Simulation summary

compound & symmetry & system & method & lowest ω$_{opt}$(Γ) (< 0 if imaginary) [cm-1] \\
\hline
TlAsS$_2$ & R$\bar{3}$m, no. 166 & - & r²SCAN & -93.37 \\
β-GaSe & P6$_3$/mmc, no. 194 & at 1.5 GPa & LDA & 25.16 \\